First-principles data

| Crystal | Space group | System | Theory | Remark | Result |
|---|---|---|---|---|---|
| cubic indium(III) phosphide | F$\bar{4}$3m, No. 216 | in shear on (001) along [100], other stresses relaxed | r2SCAN meta-GGA | on a coarse k-mesh that may miss the band edges | band gap (at r2SCAN's highest stress) 0.00 eV |
| dissociation of adsorbed CHNH into adsorbed CH and NH on the Si-terminated Mo$_{5}$Si$_{3}$(110) surface | - | - | rev-vdW-DF2 | - | C-N distance in the transition state (breaking bond) 1.74 Å; magnitude of the transition state's imaginary frequency (rigid slab) 493 cm-1; net Bader charge on the adsorbate in the transition state -1.50 e; zero-point correction to the forward barrier -0.11 eV |
| ScF3(100) at its fivefold site | - | ligand transfer F* + BCl3 → Cl* + BFCl2, which hands Cl to a top Sc atom (originally bonded to 5 F), 1.62 nm² cell | rev-vdW-DF2//r²SCAN+rVV10 | r2SCAN+rVV10 missed its lab check on barriers; a higher saddle may lie on the way; a lower path may exist | activation barrier (from the adsorbed state) 0.26 eV; overall barrier (largest rise from any state to a later one, desorption included) 0.98 eV |
| the Σ41 (338)[1-10] symmetric tilt grain boundary in bcc W | - | - | PBEsol + Landauer transport | the same calculation in r2SCAN missed its lab check | specific resistance 1.12 fΩ m²; mean electron reflection probability 51.2 %; Landauer conductance per area 0.4563 ×10¹⁵ S/m² |
| the aqueous equilibrium [Cu(OH)3(H2O)] ⇌ [Cu(OH)4]⁻ + H⁺ | - | - | r²SCAN-D4/SMD//B3LYP-D4 with no outer waters and a literature proton hydration energy | the same calculation in ωB97M-V/SMD missed its lab check; the method's mean absolute error on like measurements is 4.0 log units | pKa at 25 °C 3.1 |
| antipolar o-ZrO$_{2}$ (100) film (Pbca, freestanding, 6 cation layers thick) | - | indexed on a 10.1 × 5.3 × 5.1 Å cell, at +3% biaxial strain, bare | r²SCAN on r²SCAN+rVV10 geometries | not checked against measurements; it may have no barrier to the lower form; only metastable | surface energy (mean of both faces, relative to the equally strained crystal) 1.69 J/m²; energy relative to the bulk monoclinic (P21/c) phase without strain 602.4 meV per cation; magnitude of the difference between its faces' vacuum levels 0.00 eV |
| β-silicon nitride | P6$_{3}$/m, No. 176 | diffusion of interstitial Be, path: the lowest for long-range travel along one line, charge +2 | DFT (PBEsol) | not checked against measurements | migration barrier 0.27 eV |
| the gas-phase dissociation Ti(SH)3 → Ti(SH)2 + SH | - | - | B2GP-PLYP-D3(BJ)//ωB97X-D3(BJ) | not checked against measurements | bond dissociation energy at 0 K 3.44 eV |
| monoclinic IGZO | P2/m, No. 10 | point defect $\mathrm{Ga_{i}}$, Ga and Zn ordered in rows, charge +2, spin 1/2, about Cs symmetry, nucleus: Ga with 5 O at 1.86 to 2.03 Å, 4.85 Å from the atom with the most spin | r²SCAN on HSE06 geometries | this charge is never the stable one | quadrupole coupling eQVzz/h of ⁶⁹Ga -19.4 MHz; net spin on the atom (in its Voronoi cell) 0.005 electrons |
| 1H-WSe$_{2}$ monolayer, free-standing, with one top-side Se point vacancy and one Cr atom | - | - | RPBE on r²SCAN+rVV10 geometries | not checked against measurements; assumes that the spin changes freely | barrier to pass through the sheet from where it lands (from above) 2.83 eV; barrier to pass through the sheet from where it lands (from below) 1.21 eV |
| Ga$_{2}$Cl$_{6}$/α-cristobalite SiO$_{2}$(101), single-silanol density 4.9 nm⁻² | - | coverage 0.61 per nm², intact | r²SCAN+rVV10 | partly dissociated, with a bond stretched by over 18% | net Bader charge on the adsorbate -0.04 e; vacuum level shift on adsorption 0.49 eV |
| gas-phase dissociative ionization e⁻ + Ru(CNMe) → Ru⁺ + CNMe + 2 e⁻ | - | CNMe: methyl isocyanide | PBE0-D3(BJ)//ωB97X-D3(BJ) | not checked against measurements; an atom's spin-orbit lowering may be too small | thermochemical threshold energy at 0 K 9.25 eV |
| I⁻ + SiFBrI⁺ ion-pair channel of gas-phase SiFBrI$_{2}$ under electron impact | - | - | r²SCAN-D4//ωB97X-D3(BJ) | not checked against measurements | thermochemical threshold energy at 0 K 7.76 eV |
| near-interface Ge2O≡Ge• center with added H in HfO$_{2}$/Ge(001) | - | 0.3 Å into the Ge from interface 2, the lower (001) face of Ge against HfO2 | HSE06 hybrid DFT | one site in one model; a lower structure may be missing; not checked against measurements | passivation reaction energy (negative if exothermic) exchanging atoms with H2 molecules (Fermi level at mid-gap of Ge) -0.46 eV |
| ferroelectric LiNbO3 | R3c | La on Li's site | DD-RSH-CAM | the carriers may be the host's own; a charge may not be stable | zero phonon line (electron capture at charge +3) 4.63 eV; relaxation energy (electron capture at charge +3) 1.79 eV; mean phonon energy (electron capture at charge +3) 56 meV; lower bound on the Huang Rhys factor (electron capture at charge +3) 32.0; classical barrier to nonradiative capture (electron capture at charge +3) 1.12 eV; emission peak if radiative (electron capture at charge +3) 2.84 eV |
| O-site N with added H close to the a-HfO$_{2}$/a-In$_{3}$GaZn$_{2}$O$_{8}$ interface | - | 6.4 Å into the amorphous In3GaZn2O8 from interface 1 | HSE06 hybrid DFT | one site in one model; the passivant doesn't stay bonded at the defect; this method missed its lab check | isotropic N-14 hyperfine coupling of the atom with the most spin (charge state +1) 25.5 MHz |
| anti-rutile dititanium nitride | - | - | r²SCAN + Boltzmann transport | this method missed its lab check | phonon-limited resistivity at 295 K (along a) 37.2 μΩ cm; phonon-limited resistivity at 295 K (along c) 13.0 μΩ cm; phonon-limited resistivity at 295 K (averaged over directions) 23.0 μΩ cm |
| CH$_{3}$C(CH$_{3}$)O on the (111) surface of nickel | - | - | rev-vdW-DF2 | - | zero-point energy change on adsorption 0.01 eV; net Bader charge on the adsorbate -0.45 e; work function change on adsorption (one adsorbate per 0.85 nm²) -0.77 eV; highest harmonic wavenumber of the adsorbate 3023 cm-1 |
| hydrogen interstitial defect in a-In-Zn-O, In/Zn = 2/1 | - | 168-atom sample no. 1 | HSE06 (relaxed in HSE06) | a learned potential made the glass; not checked against measurements; the RPA puts such levels lower in energy | transition level below conduction band (+1/-1, between each charge's most stable site, counting only the hydride at -1) -1.23 eV; transition level below conduction band (+1/-1, between each charge's most stable site) -0.56 eV |
| La-doped layered hexagonal Al$_{0.67}$Sc$_{0.33}$N (8.33% of cation sites, layers held flat) | - | clamped to the wurtzite phase's (0001) plane at +3% biaxial strain, one quasi-random Al28Sc16La4N48 cell | HSE06 on r²SCAN+rVV10 geometries | not checked against measurements | energy relative to the wurtzite film 145.7 meV per formula unit |
| the transition state of the gas-phase abstraction YCl3 + H → YCl2 + HCl | - | doublet path | ωB97X-D3(BJ) | - | Y-Cl distance (breaking bond) 2.80 Å; Y-Cl Mayer bond order (breaking bond) 0.33; H-Cl distance (forming bond) 1.30 Å; H-Cl Mayer bond order (forming bond) 0.91 |
| twin boundary on (31$\bar{4}$2) in hcp Ti | - | - | r2SCAN meta-GGA | not checked against measurements | work of cleaving the perfect crystal on the boundary's planes 4.09 J/m² |
| an isolated pair of neutral Fe and Ge atoms | - | lowest electronic state found, the interaction energy over the bare nuclei's repulsion | scalar-relativistic r²SCAN | not checked against measurements | screening function (0.25 Å apart) 0.182; screening function (0.3 Å apart) 0.142; screening function (0.35 Å apart) 0.114; screening function (0.4 Å apart) 0.0883; screening function (0.45 Å apart) 0.0685; screening function (0.5 Å apart) 0.0541 |
| elementary step CH$_{3}$CHCH$_{2}$* → CH$_{3}$CHCH* + H* at the Al/Sc-terminated (111) surface of Al$_{3}$Sc | - | - | RPBE//rev-vdW-DF2 | not checked against measurements | reaction energy (each species adsorbed separately) 0.00 eV |
| gas-phase reaction SiH2(CH3)2 → Si(CH3)2 + H2 | - | - | optB88-vdW//PBE0-D3(BJ) | the same calculation in ωB97M-V missed its lab check on main-group barriers | activation enthalpy at 298 K (one step) 251.6 kJ/mol |
| pair of neutral Br and Sb atoms in vacuum | - | lowest electronic state found, relative to the separate atoms | scalar-relativistic r²SCAN | not checked against measurements | interaction energy (2.2 Å apart) -2.138 eV; interaction energy (2.4 Å apart) -2.845 eV |
| bare amorphous Al2O3 | - | - | HSE06//r²SCAN+rVV10 | one small patch, and a learned potential made the glass; a thin slab's edges, which may be those of its other face | valence band maximum relative to the vacuum level -8.03 eV; conduction band minimum relative to the vacuum level -2.64 eV |
| SbO$_{2}$⁻ + Cl dissociation channel of isolated SbO$_{2}$Cl⁻ | - | - | ωB97M-V//ωB97X-D3(BJ) | not checked against measurements | dissociation energy at 0 K 2.46 eV |
| polar orthorhombic (Pca21) Hf0.5Zr0.5O2 with Y on 12.5% of the cation sites, Ti on 6.25% of the cation sites and compensating vacancies on 3.12% of the O sites | - | stress-free, one quasi-random Hf13Zr13Y4Ti2O62 cell, lowest unconstrained path found for polarization reversal in 32 formula units | r²SCAN+rVV10 | - | volume per cation site (at the transition state) 34.05 Å³; computed band gap (at the transition state) 3.48 eV |
| orthorhombic yttrium trifluoride | - | point defect $\mathrm{Sn_{Y}}$ | HSE06 hybrid DFT | - | distance from the Sn atom to its nearest neighbour, F (charge +1) 2.03 Å; displacement of the Sn atom from the lattice site (charge +1) 0.04 Å; distance from the Sn atom to its nearest neighbour, F (charge -1) 2.41 Å; displacement of the Sn atom from the lattice site (charge -1) 0.09 Å; distance from the Sn atom to its nearest neighbour, F (charge -2) 2.39 Å; displacement of the Sn atom from the lattice site (charge -2) 0.38 Å |
| Si nitride Si-N bond cleavage by HF$_{2}$⁻ (SiF$_{3}$-NHSiH$_{3}$ cluster, aqueous phase) | - | no further explicit waters, etchant at 1 mol/L, associative path | ωB97M-V/C-PCM//B3LYP-D4 | this method missed its lab check; the change with temperature is unreliable; with so few waters the separated reactants lie too high, so the etchant seems too reactive; ωB97M-V's Si-N barriers are far below those from measured etch rates | log10 of the Eyring rate per bond in s⁻¹ (80 °C, 1 mol/L of etchant) 6.4 |
| amorphous indium zinc oxide with an atomic In:Zn ratio of 1:5 | - | Zn atom (neighbours O at 1.91, 1.92 and 1.94 Å; nearest metal Zn at 2.99 Å; 2.37 Å from the defect) at an O vacancy (charge +2; the missing O was bonded to 4 Zn; nearest metals Zn at 2.0 Å, Zn at 2.4 Å, Zn at 2.4 Å, Zn at 2.5 Å and Zn at 3.2 Å) | HSE06 ΔSCF on r²SCAN geometries | not checked against measurements; a learned potential made the glass; includes a lasting rearrangement of the glass; without the cell's charged background, about 0.2 eV higher per unit of positive charge | core-level Zn 2p binding-energy shift (relative to its element's mean in the defect-free film) 0.91 eV |